GaCuSc$_{2}$ in #123
functional: DFT (PBEsol)
resistivity–mean free path product in the basal plane: 10.87 10⁻¹⁶ Ω m²
ρλ figure of merit for c-axis transport: 11.32 10⁻¹⁶ Ω m²
Voigt-Reuss-Hill Poisson ratio ν$_{VRH}$: 0.287
longitudinal acoustic velocity (polycrystalline average): 5.387 km/s
speed of sound (shear waves, polycrystal): 2.943 km/s
θ$_{D}$ from the mean sound velocity: 376.7 K

Zr3S3SeTe2 in Cm, +3% biaxial strain in the (001) plane, other dimensions held
functional: HSE06+D3(BJ)
calculated direct band gap: 1.149 eV

AuBiTe$_{2}$ in #166
functional: PET-OMat-S (machine-learned potential)
bulk modulus B: 35 GPa

CuY$_{2}$LaO$_{6}$ in #6
functional: PBEsol+DMFT
largest long-lived d-shell local moment in the paramagnetic state: 0.000 μ_B
largest instantaneous d-shell magnetic moment: 0.815 μ_B

Au$_{5}$Ni in #65
functional: EAM (force field)
bulk modulus B: 167 GPa

CsK2As in Fm-3m
functional: r2SCAN meta-GGA
average volume per atom: 35.4 Å³ per atom

Cu2SiTe3 in Cmc21
functional: TASK
electron effective mass m*: 0.39 mₑ

PtPdBr$_{6}$ in #148, constrained to the NiPtBr$_{6}$ lattice
functional: HSE06 hybrid DFT
remark: doubtful: a missing or small moment may come from starting with too little spin, or none
calculated band-gap energy: 0.00 eV

HgCdS$_{2}$ in #26
functional: r2SCAN meta-GGA
average volume per atom: 25.7 Å³ per atom

TiZrHfTe$_{6}$ in #149
functional: rVV10
remark: without LO-TO splitting
highest phonon wavenumber at q = 0 (without LO–TO splitting): 213 cm-1

LuLaS$_{2}$ in #123
functional: MACE-MPA-0 (machine-learned potential)
G$_{VRH}$: 43.17 GPa
Young's modulus (Voigt–Reuss–Hill average): 111.9 GPa
elastic stiffness constant C$_{11}$: 147.7 GPa
elastic stiffness constant C$_{12}$: 100.3 GPa
elastic stiffness constant C$_{13}$: 28.87 GPa
elastic stiffness constant C$_{33}$: 210.6 GPa

Au$_{2}$LaSi$_{2}$ in #69
functional: DFT (PBEsol)
DOS within ~0.4 eV of E$_{F}$: 0.267 states/eV per atom
highest phonon frequency at q = 0 for the cell used in the calculation: 420.6 cm-1